DFT results

| compound | system | functional | remark | result |
|---|---|---|---|---|
| clean Ru(0001) surface | reaction [C8H18O3P]H* + Hf(NMe2)4 → [C8H18O3P]Hf(NMe2)3* + HNMe2 (Hf(NMe2)4 = tetrakis(dimethylamido)hafnium) at a full inhibitor layer of octylphosphonic acid (bound by OctPO3H2 → PC8H18O3* + ½ H2; 5.7 per nm²), 1.57 nm² surface unit cell, gas-phase pressure of 10 Pa | transition-state theory on rev-vdW-DF2//r2SCAN+rVV10 | not checked against measurements; a lower path may exist; an inhibitor lifts off the surface, over an unknown barrier; from a constrained structure, not a true saddle; with estimated vibrations | log10 k_fwd (k_fwd in s⁻¹, adsorbed reactant) at 250 °C -86.5 |
| aminated monoclinic HfO2(001) with 3.8 × 10¹⁴ cm⁻² bridging NH2 and 3.8 × 10¹⁴ cm⁻² bridging OH | reaction O-H* + Ru(EtCp)2 → O-Ru(EtCp)* + EtCpH (Ru(EtCp)2 = bis(ethylcyclopentadienyl)ruthenium), 1.06 nm² supercell | ωB97M-V//r2SCAN+rVV10 | not checked against measurements; the slab has a lower form | reaction energy from the separated reactants to the adsorbed products 0.67 eV; reaction energy from the separated reactants to the separated products 1.56 eV; gaseous product desorption energy 0.89 eV |
| bare W(110) | (diisopropylamino)silane adsorbed on a full inhibitor layer of aniline (bound by aniline → C6H6N* + ½ H2; 2.7 per nm²), 1.48 nm² cell | r2SCAN+rVV10 | not checked against measurements; the inhibitors move aside, over an unknown barrier | non-dissociative adsorption energy (negative if bound) -1.81 eV |
| a-SiO2 with a surface OH coverage of 4.1 per nm² | dicarbonyl(methylcyclopentadienyl)(nitrosyl)molybdenum adsorbed on a full inhibitor layer of acetic acid (bound by AcOH + OH* → C2H3O2* + H2O; 3.4 per nm²), less one molecule per cell,, 1.45 nm² surface unit cell, gas-phase pressure of 10 Pa | transition-state theory on HSE06-D3(BJ)//r2SCAN+rVV10 | not checked against measurements; one patch of a glass that a learned potential made; the slab has a lower form; with estimated vibrations | log10 of the equilibrium fractional coverage by the intact molecule at 250 °C, ignoring reactions -7.4 |
| clean Cu(111) surface | inhibitor layer of isopropanol (bound by iPrOH → C3H7O* + ½ H2), 1.48 nm² supercell | optB88-vdW//r2SCAN+rVV10 | r2SCAN+rVV10 missed its lab check on layers' densities and losses | differential reaction energy per molecule between coverages of 0 and 0.7 nm⁻² -0.53 eV |
| clean (100) surface of TiN | H2 adsorbed on a full inhibitor layer of 1-hexyne (bound by BuCCH → C6H9* + ½ H2; 5.6 per nm²), 1.78 nm² supercell | transition-state theory on r2SCAN+rVV10 | this method missed its lab check on layers' densities and losses; may be too slow, as its settled product isn't used | Arrhenius activation energy of molecular desorption at 250 °C 0.23 eV; base-10 logarithm of the Arrhenius A factor for non-dissociative desorption in s⁻¹ at 250 °C 14.7; log10 of the molecular desorption rate constant in s⁻¹ at 150 °C 12.0; log10 of the molecular desorption rate constant in s⁻¹ at 250 °C 12.5; log10 of the molecular desorption rate constant in s⁻¹ at 350 °C 12.9; log10 of the molecular desorption rate constant in s⁻¹ at 450 °C 13.1 |
| clean Mo(110) surface | reaction Hf(MeCp)2Me2 → HfC12H13* + H* + CH3* + CH3* (in which further bonds part too; Hf(MeCp)2Me2 = dimethylbis(methylcyclopentadienyl)hafnium), 1.12 nm² surface unit cell, gas-phase pressure of 10 Pa | transition-state theory on rev-vdW-DF2//r2SCAN+rVV10 | this method missed its lab check on sticking probabilities; a higher saddle may lie on the way; crowded by its periodic images; other bonds change too | log10 of the backward rate constant (s⁻¹) at 250 °C -1.8; log10 of the reactive sticking coefficient at 250 °C 0.0 |